Computed values

Crystal  Space group  Functional  Theoretical bandgap [eV]
GaAlB4  Immm, #71  DFT-PBEsol  0.00